Simulation summary

Formula	Space group	System	Theory	Remark	Result
atomic O adsorbed on hydroxylated rutile SnO2(110), with 4.7 terminal OH and 4.7 bridging OH per nm²	-	coverage 0.78 per nm², reacted: O2H (with OH from the surface, on Sn)	ωB97M-V//r2SCAN+rVV10	not checked against measurements; depends on the slab's thickness; other products may be lower	adsorption energy of the reacted state relative to the gas-phase molecule (negative if exothermic) -1.82 eV
(111) surface of iridium with 25% of its fcc hollows occupied by oxygen in a 2×2 superstructure	-	O atom (in C4H10AlO; bonded to C and Al, and to Ir of the surface) of reacted AlMe2(OiPr) (split into C4H10AlO (on Ir and O) and CH3 (on O)), coverage 0.98 per nm²	RPBE ΔSCF on r2SCAN+rVV10 geometries	not checked against measurements; other products may be lower	core-level O 1s binding-energy shift (relative to O bonded to C and Al in gaseous AlMe2(OiPr), after adding the adsorbate-free surface's work function) -0.36 eV
isolated neutral Ti–Nb atom pair	-	lowest electronic state found, relative to the separate atoms	scalar-relativistic r2SCAN	not checked against measurements; r2SCAN's free Ti atom has a configuration that isn't the lowest in CCSD(T)	interatomic potential at 0.9 Å 178.6 eV; interatomic potential at 1 Å 108.4 eV; interatomic potential at 1.1 Å 65.22 eV; interatomic potential at 1.2 Å 38.51 eV; interatomic potential at 1.3 Å 21.75 eV; interatomic potential at 1.4 Å 11.27 eV
N dangling bond (backed by two Si) with added H near the interface of SiO2 on Si3N4	-	2.9 Å into the amorphous Si3N4 from interface 2	r2SCAN	one site in one model; a lower structure may be missing; not checked against measurements	passivation reaction energy referenced to H2 molecules, with the Fermi level at mid-gap of amorphous Si3N4 (negative = exothermic) -1.43 eV
hydroxylated (101) face of α-cristobalite SiO2 with 4.9 OH nm⁻² present as single silanols	-	band of the bend of CH bonded to two C and Hf (mixed with the C-C stretch of CH bonded to two C and Hf; O-C stretch of CH3 bonded to O; the 2nd highest in wavenumber of 5 such; 6 modes per cell) at the reacting site after the step O-H* + Hf(MeCp)2Me(OMe) → O-Hf(MeCp)2(OMe)* + CH4, 1.6 nm² cell	rev-vdW-DF2	such values missed their lab check in r2SCAN+rVV10; the product may have lower forms	intensity-weighted ⟨ν̃_harm⟩ 1036 cm⁻¹
beta-Ga2O3	#12	N_{i}, net spin 0 μB at charge +3 and 1 μB at charge +2, in a metastable form at charge +3	HSE06	the same atoms are lower as another defect; such values missed their lab check	reorganization energy in charge state +3, from the optimized geometry of charge state +2 1.51 eV; Huang–Rhys factor on the q = +3 potential energy surface, starting from the q = +2 structure 39; effective phonon energy ħΩ in charge state +3, along the +3/+2 configuration coordinate 34 meV; reorganization energy in charge state +2, from the optimized geometry of charge state +3 1.68 eV; Huang–Rhys factor on the q = +2 potential energy surface, starting from the q = +3 structure 39; effective phonon energy ħΩ in charge state +2, along the +3/+2 configuration coordinate 39 meV
isolated neutral S–Fe atom pair	-	lowest electronic state found, relative to the separate atoms	scalar-relativistic MP2	not checked against measurements	interatomic potential at 1.1 Å 32.92 eV; interatomic potential at 1.4 Å 5.635 eV; interatomic potential at 1.5 Å 2.455 eV; interatomic potential at 1.6 Å -0.010 eV; interatomic potential at 1.8 Å -2.277 eV
freestanding (101)-oriented tetragonal ZrO2 (P42/nmc) thin film with a thickness of 5 cation layers	-	indexed on a 3.6 × 3.6 × 5.2 Å cell, with 2 H2O taken up on each face per 45 Å² cell	r2SCAN+rVV10	not checked against measurements; sensitive to the arrangement of H	absolute vacuum-level difference between the two surfaces 0.00 eV; ionisation energy minus that of the adsorbate-free film (taken from the bulk valence band edge, mean of both sides) -0.61 eV
a-Ta2O5 (4.7 OH/nm²)	-	reaction O-H* + Ru(tmm)(CO)3 → O-Ru(CO)3(tmm·H)* (Ru(tmm)(CO)3 = tricarbonyl(trimethylenemethane)ruthenium) at a full inhibitor layer of (dimethylamino)trimethylsilane (bound by SiMe3(NMe2) + H* → SiC3H9* + C2H7N; 3.9 per nm²), less one molecule per cell,, 1.27 nm² cell, gas at 10 Pa	transition-state theory on HSE06-D3(BJ)//r2SCAN+rVV10	not checked against measurements; one patch of a glass that a learned potential made; the slab has a lower form; with estimated vibrations	log10 of the rate constant from the adsorbed state in s⁻¹ at 250 °C -4.4
single Ir atom on a free-standing 1H-MoS2 sheet one layer thick, with one S vacancy on its upper face, stretched 2% biaxially	-	where it lands from above, in a periodic sheet of 80 atoms	HSE06+rVV10 on r2SCAN+rVV10 geometries	-	highest occupied molecular orbital (HOMO) energy with respect to the vacuum on the atom's side of the sheet -6.09 eV; bottom empty electronic level, measured from the vacuum level on the side where the atom sits -4.85 eV
cubic diamond (C)	-	Y_{C}, in its lowest form at each charge	DD-r2SCAN	-	V_rel (q = -1, EF = VBM) 17.4 Å^3; V_rel (q = -1, EF = CBM) 16.6 Å^3; rate of change of the formation energy with equibiaxial tensile strain in (001), charge -1, Fermi level at the top of the valence band -912 meV/%; strain coefficient of the formation energy for uniaxial stress along [110], tension positive, charge state q = -1, EF = VBM -451 meV/%
splitting of chemisorbed SiBrI2 into adsorbed SiI2 and a bromine adatom on Si-terminated NbSi2(10-12)	-	-	optB88-vdW//rev-vdW-DF2	the same calculation in rev-vdW-DF2 missed its lab check	barrier height from the adsorbed reactant to the transition state 0.30 eV
zero-bias MIM junction of FE Hf0.5Zr0.5O2(001) (Pca2_1) with Mo(110) on both sides	-	8 cation planes thick, ordered alloy, bcc Mo strained to fit the film, abrupt single-domain model, polarization counted from cubic fluorite, with 1/2 O removed and 1/2 N added for each outermost cation at its top interface, polarized toward the top interface, at the interface that the polarization points toward	r2SCAN+rVV10	not checked against measurements	areal density of N(film)–Mo(electrode) contacts 11.4 per nm²; minimum d(N–Mo) across the interface (film N, electrode Mo) 2.10 angstrom; interatomic distance averaged over N(film)···Mo(electrode) contacts 2.17 angstrom; areal density of O(film)–Mo(electrode) contacts 5.0 per nm²; minimum d(O–Mo) across the interface (film O, electrode Mo) 2.16 angstrom; interatomic distance averaged over O(film)···Mo(electrode) contacts 2.19 angstrom
a-InGaZnO (In:Ga:Zn = 4:2:3)	-	O atom (bonded to 3 In and 1 Zn; 3.29 Å from the defect) at an O vacancy holding one H (charge -1; as H on metal; the missing O was bonded to 1 In, 1 Ga and 2 Zn; nearest metals Ga at 1.7 Å, Zn at 2.1 Å, In at 2.5 Å, Zn at 2.9 Å and Zn at 3.5 Å)	LAK on r2SCAN geometries	such values missed their lab check; a learned potential made the glass; it may ionize in a larger cell; metals trap two of the electrons, and in HSE06 such forms are almost never as stable as charge +1	¹⁷O quadrupole coupling C_Q (eQV_zz/h) -2.60 MHz
bare W(110)	-	reaction MoF6 → MoF5* + F* at a full inhibitor layer of acetic acid (bound by AcOH → C2H3O2* + ½ H2; 7.4 per nm²), 1.48 nm² cell	rev-vdW-DF2//r2SCAN+rVV10	not checked against measurements; a higher saddle may lie on the way; the inhibitors move aside, over an unknown barrier	apparent activation energy relative to the separated reactants 2.52 eV; transition-state destabilization by the inhibitor (positive if raised), inhibited minus uninhibited surface at their respective best sites 5.13 eV
HCl on clean Si0.5Ge0.5(100)-p(2×2) with buckled dimers	-	coverage 0.82 per nm², intact	RPA+rSE@PBEsol//r2SCAN+rVV10	not checked against measurements; one random arrangement of the alloy; at best metastable, as a reacted form is lower in r2SCAN+rVV10	ΔE_ads (negative means binding) -0.37 eV